Computed values

According to optB88-vdW//rev-vdW-DF2, the cyclo[CH(SiI$_{3}$)CHCHCHCH](ad) → C5H5(ad) + SiI$_{3}$(ad) step on the Si termination of hexagonal MoSi$_{2}$(10-11) (remark: not checked against measurements; the surface itself rearranges; an adsorbate has partly split) has a surface reaction energy ΔE, each adsorbate in its own cell of -0.22 eV.
According to DFT-r2SCAN, H interstitial near the interface between Al$_{2}$O$_{3}$ and In-terminated InAs(001) (0.1 Å into the amorphous Al2O3 from interface 2, the lower cation-terminated (001) face of InAs against Al2O3, bonded to 1 O at charge +1, bonded to 1 O at charge -1) (remark: one site in one model; shallow levels aren't counted; includes a wider rearrangement of the stack) has a defect charge q stable over the whole InAs bandgap of 1 e.
At the r2SCAN+rVV10 level, a C atom (bonded to 3 H and N; one of 3 alike) of intact adsorbed NMe3 on clean monoclinic HfO$_{2}$(-111) slab (coverage 0.76 per nm²) shows a shortest C–H bond length of 1.09 Å, a maximum bond distance r$_{max}$(C–H) of 1.10 Å, a r(C-N) of 1.48 Å and a vertical distance above the highest heavy atom of the adsorbate-free surface of 1.7 Å.
At the r2SCAN+rVV10 level, a shorted capacitor of tetragonal (P4mm) BaTiO3 (001) between Ru(0001) electrodes (11 cation planes thick, ending in BaO, hcp Ru strained to fit the film, single domain, planes counted from the interface that the polarization points away from) (remark: not checked against measurements; an interface reacted) shows a DOS at the Fermi level in cation layer 7 of 2.7e-06 per eV per cation, a DOS at the Fermi level in cation layer 8 of 0.00035 per eV per cation, a DOS at the Fermi level in cation layer 9 of 0.00016 per eV per cation, a DOS at the Fermi level in cation layer 10 of 0.0066 per eV per cation and a DOS at the Fermi level in cation layer 11 of 0.020 per eV per cation.
According to ωB97M-V/SMD//B3LYP-D4, the aqueous cleavage of the Si-O bond of Si(CH3)2(OH)-OSi(OH)3 (a cluster model of a low-k organosilicate) by OH⁻ with N(CH3)4⁺ (3 further explicit waters, etchant at 1 mol/L, its parts already together, associative path) (remark: this method missed its lab check) has an electronic energy of the pre-reaction complex with respect to the separated reactants of -106.0 kJ mol⁻¹, an E$_{elec}$ rel. to isolated reactants (TS1, Si-O formation/H transfer) of -38.1 kJ mol⁻¹, an electronic energy of the intermediate (IM, adduct) relative to the separated-reactant asymptote of -57.4 kJ mol⁻¹, an electronic energy of the second saddle point (Si-O breaking) relative to the separated-reactant asymptote of -38.2 kJ mol⁻¹ and a ΔE$_{el}$(separated reactants → product complex) of -93.3 kJ mol⁻¹.
According to harmonic transition-state theory on r2SCAN+rVV10//rev-vdW-DF2, the reaction Si2H6* → SiH3SiH2* + H* on Ru(0001) precovered with 11.8 F per nm² (1.02 nm² cell) (remark: the same calculation in rev-vdW-DF2 missed its lab check on clean surfaces' barriers; an adsorbed state may be short-lived; the barrier may be too high, as the path starts above the reactants' lowest state; an earlier saddle may be higher) has a base-10 logarithm of the per-site reverse rate constant in s⁻¹ at 300 °C and unit coverages of 7.5.
At the DFT-HSE06 level, an N vacancy with 2 F atoms added near the interface between Si$_{3}$N$_{4}$ and the polar faces of Al$_{0.25}$Ga$_{0.75}$N (1.4 Å into the Al0.25Ga0.75N from interface 1, the metal face, (0001), of Al0.25Ga0.75N against Si3N4) (remark: one site in one model; not checked against measurements) shows a binding energy (positive if bound) relative to 2 separate atoms of interstitial F 6.0 Å into the Al0.25Ga0.75N (Fermi level at the VBM of Al0.25Ga0.75N) of 8.78 eV, a binding energy (positive if bound) relative to 2 separate atoms of interstitial F 6.0 Å into the Al0.25Ga0.75N (Fermi level at mid-gap of Al0.25Ga0.75N) of 6.36 eV and a binding energy (positive if bound) relative to 2 separate atoms of interstitial F 6.0 Å into the Al0.25Ga0.75N (Fermi level at the CBM of Al0.25Ga0.75N) of 3.12 eV.
At the rev-vdW-DF2 level, an ordered monolayer of the carboxylic acid C5H10O2 (R-COOH → RCOO* + H*, R = butyl, H* on a surface anion) on bare (10-10)-oriented AlN surface (remark: not checked against measurements; a small difference, which magnifies errors) shows a grafting energy per additional molecule between grafting densities of 2.59 and 3.24 nm⁻² (negative = favourable) of -4.8 eV and a grafting energy per additional molecule between grafting densities of 3.24 and 4.32 nm⁻² (negative = favourable) of -2.5 eV.
According to r2SCAN on HSE06 geometries, Ru on the Zr site in monoclinic zirconia (charge -1, spin 1/2, about C1 symmetry, nucleus: O with 3 Zr at 2.14 to 2.26 Å and 1 Ru at 2.16 Å, 2.16 Å from the atom with the most spin) has a nuclear quadrupole coupling constant of ¹⁷O of -2.34 MHz and an atomic spin population (Voronoi partitioning) of 0.023 electrons.
At the ωB97X-D3(BJ) level, the gas-phase reaction RuCp2 + Si(OCH3)(OSiH3)3 → Ru(CH3O)Cp + Si(OSiH3)3(cyclo[CHCHCHCHCH]) (second reactant: a molecular model of a methoxy group; surface modeled: silica) (remark: another of the model's groups binds in the highest saddle, which may lie too low) shows a relative entropy ΔS of the singlet TS in step 1 of 2 at 298 K and 1 bar (separated reactants as zero) of -239.6 J/(mol K) and a vibrational zero-point term in H(TS) − H(separated reactants) for elementary step 1 of 2 along the singlet route of 4.4 kJ mol⁻¹.
At the DFT-PBEsol level, the band of the Mo-O stretch of O bonded to Mo (one mode per cell) at the reacting site after the step MoO2Cl2 → MoO2Cl* + Cl* on bare wurtzite ZnO(10-10) (1.3 nm² cell) (remark: not checked against measurements; the product may have lower forms) shows an integrated IR absorption intensity per cell, polarised along the surface normal of 51 km/mol.
According to DFT-HSE06, Cr on the La site in A-type lanthanum oxide (charge -1, spin 2, about C1 symmetry, nucleus: Cr with 4 O at 2.00 to 2.11 Å, part of the defect and with the most spin) (remark: transition-metal guests' couplings missed their lab check; the orbital term is left out, and may be large) has a ⁵³Cr A-tensor principal component of smallest magnitude of 5.97 MHz, a second-strongest principal component of the chromium-53 hyperfine interaction of 5.98 MHz, a ⁵³Cr A-tensor principal component of largest magnitude of -6.35 MHz and a core contribution to the hyperfine constant A$_{iso}$(⁵³Cr) of 50.6 MHz.
At the DFT-r2SCAN level, a Zn atom (bonded to 4 O; 3.26 Å from the defect) at interstitial H (charge -1; as H on metal; nearest metals Ga at 1.7 Å, Zn at 1.7 Å, Ga at 2.6 Å, Zn at 2.9 Å and Zn at 3.3 Å) in amorphous ternary oxide containing gallium and zinc in a mole ratio of 1 to 2 (remark: not checked against measurements; a learned potential made the glass; usually not the lowest form at this charge; without the cell's charged background, about 0.2 eV higher per unit of positive charge; with the core hole its sign may differ) shows an initial-state Zn 1s binding energy relative to the average for zinc in the defect-free film of 0.12 eV and a ΔE$_{B}$(Zn 1s, initial state) with respect to the same site in the defect-free cell of 0.05 eV.
According to DFT-r2SCAN, a defect pair of F on the O site and N on the O site in alpha-tin monoxide (P4/nmm, #129) (charge 0, atom: F with 4 Sn at 2.30 to 2.44 Å, 3 O at 2.57 to 2.64 Å and 1 N at 2.75 Å, part of the defect) has a ground-state q$_{Bader}$(F) of -0.84 e.
According to G0W0@ωB97X-D3(BJ)//ωB97X-D3(BJ), gaseous SiF2(SMe) (name: difluoro(methanethiolato)silicon) (remark: not checked against measurements) has a BE of occupied level 19 (levels counted from the highest, degeneracies grouped) of 24.9 eV and a BE of occupied level 20 (levels counted from the highest, degeneracies grouped) of 37.5 eV.
According to HISS, interstitial H in amorphous In-Sn oxide (In:Sn = 9:1) (153-atom sample no. 5, Fermi level at the conduction band minimum, against ½H2) (remark: a learned potential made the glass; not checked against measurements) has a min. E$_{f}$ over sites (charge state +1) of -1.12 eV.
According to ωB97M-V/SMD//B3LYP-D4, the aqueous cleavage of the Si-O bond of Si(OH)3-OAs(OH)2 (a cluster model of arsenic-doped oxide) by OH⁻ with N(CH3)4⁺ (3 further explicit waters, etchant at 1 mol/L, its parts already together, associative path) (remark: this method missed its lab check) has an electronic energy of the pre-reaction complex with respect to the separated reactants of -98.8 kJ mol⁻¹, an E$_{elec}$ rel. to isolated reactants (TS1, Si-O formation/H transfer) of -59.7 kJ mol⁻¹, an electronic energy of the intermediate (IM, adduct) relative to the separated-reactant asymptote of -84.1 kJ mol⁻¹, an electronic energy of the second saddle point (Si-O breaking) relative to the separated-reactant asymptote of -69.1 kJ mol⁻¹ and a ΔE$_{el}$(separated reactants → product complex) of -101.4 kJ mol⁻¹.
According to r2SCAN on HSE06 geometries, K on the Ga site in monoclinic gallium oxide (charge -1, spin 1/2, on the Ga site with 6 O at a mean 2.00 Å, about C1 symmetry, nucleus: Ga with 6 O at 1.94 to 2.08 Å, 4.13 Å from the atom with the most spin) (remark: this charge is never the stable one) has a ⁶⁹Ga quadrupole coupling constant of 10.7 MHz and an atomic spin population (Voronoi partitioning) of 0.001 electrons.
At the binary-encounter-Bethe (BEB) theory on Hartree-Fock orbitals with an ωB97M-V threshold level, gaseous SnCl3(NSi2H6) (name: trichloro(disilylamido)tin) (remark: this method missed its lab check) shows a maximum total ionisation cross section by electron impact of 21.2 Å².
At the HSE06 ΔSCF on r2SCAN geometries level, a defect pair of B on the C site and Cl on the C site in 4H-silicon carbide (P6$_{3}$mc, #186) (4H polytype, charge 0, on the C site with 4 Si at 1.88 to 1.90 Å and the C site with 4 Si at 1.89 Å, atom: B with 4 Si at 1.85 to 1.93 Å, part of the defect) (remark: such values missed their lab check, which had only other elements) shows a B 1s core-level binding energy shift relative to substitutional B on the Si site in charge state -1 of -3.17 eV.
According to PBEsol on HSE06 geometries, a Ga dangling bond (backed by three N) (charge 0; spin moment 1 μB; 0.6 Å into the GaN from the interface; nearest its centre are Ga at 0.0 Å, N at 2.0 Å and N at 2.0 Å) in a stack of SiO$_{2}$/GaN(1-100) (remark: atoms' shifts narrowly missed their lab check; one small model of the interface) has a defect-induced initial-state Ga 2p core-level shift for one atom 0.0 Å from the defect center of 0.23 eV, a defect-induced chemical shift of the nitrogen 1s binding energy (initial state, one atom, lower-valued of 2 environments at 2.0 Å from the defect centre) of 0.03 eV, a mean defect-induced chemical shift of the nitrogen 1s binding energy (initial state, 2 atoms, higher-valued of 2 environments at 2.0 Å from the defect centre) of 0.09 eV, a defect-induced initial-state Si 2p core-level shift for one atom 3.0 Å from the defect center of 0.04 eV, a defect-induced initial-state Ga 2p core-level shift for one atom 3.1 Å from the defect center of 0.00 eV and a defect-induced initial-state Ga 2p binding-energy shift averaged over 4 atoms 3.2 Å from the defect center of 0.02 eV.
According to r2SCAN+rVV10, the band of the antisymmetric Si-C stretch of CH3 bonded to Si (mixed with the rock of CH3 bonded to Si; motion of the slab's own bonds; one mode per cell) at the reacting site before the step O-H* + HfCl4 → O-HfCl3* + HCl on silylated α-cristobalite SiO$_{2}$(101) (OSiMe3 coverage 2.4 nm⁻², OH coverage 2.4 nm⁻²) (1.6 nm² cell) (remark: one of several forms of this termination) has a d$_{avg}$ of the bonds involved in the stretching mode of 1.859 Å and a Cartesian spring constant between the bonded atoms along the internuclear axis of 15.2 eV/Å².
At the DFT-r2SCAN level, O interstitial near the amorphous HfO$_{2}$/amorphous InGa$_{3}$Zn$_{2}$O$_{8}$ interface (0.7 Å into the amorphous HfO2 from interface 1, bonded to 2 O at charge +2, bonded to 2 Hf + 2 Zn at charge -2) (remark: one site in one model; a metastable level in HSE06; the glass itself may hold the carrier; includes a wider rearrangement of the stack; the same calculation in HSE06 missed its lab check) shows an E(-1/-2) − E$_{V}$, with E$_{V}$ of amorphous InGa$_{3}$Zn$_{2}$O$_{8}$ of 0.78 eV.
At the PBEsol on r2SCAN geometries level, vacancy-mediated migration of Si in MoC (molybdenum monocarbide) (P-6m2, #187) (on Mo's site, paired with a vacancy of Mo) (remark: not checked against measurements; activation energies built on it missed their lab check) shows a migration energy in the (001) plane of 2.89 eV, an upper bound on the 3D migration barrier of 3.38 eV and an energy of the highest solute–vacancy exchange transition state above the lowest-energy solute–vacancy pair of 0.43 eV.